{"compound": "La₅Ir₂Ge", "space_group": "I4/mcm", "method": "DFT (r2SCAN)", "imaginary part of the interband dielectric function at 0.5 eV": 87, "imaginary part of the interband dielectric function at 0.75 eV": 57, "imaginary part of the interband dielectric function at 1 eV": 37, "imaginary part of the interband dielectric function at 1.25 eV": 26, "imaginary part of the interband dielectric function at 1.5 eV": 22, "imaginary part of the interband dielectric function at 2 eV": 19}
{"compound": "BaLaTcN₄", "space_group": "P2₁/m", "method": "DFT (r2SCAN)", "calculated min. direct gap [eV]": 2.23}